DFT results

Formula	Symmetry	Functional	Calculated band gap [eV]
Cs2HgOsF6	C2/m	HSE06 hybrid DFT	2.30